Calculated properties

La3Pt4As4 (Immm)
functional: r2SCAN
intraband plasma frequency: 2.77 eV
Fermi-surface rms average of vF: 4.29 ×10⁵ m/s
electrical resistivity times electron MFP: 29.2 ×10⁻¹⁶ Ω m²
minimum plasma frequency: 2.34 eV
maximum plasma frequency: 3.01 eV
figure of merit ρλ along the optimal transport axis: 24.3 ×10⁻¹⁶ Ω m²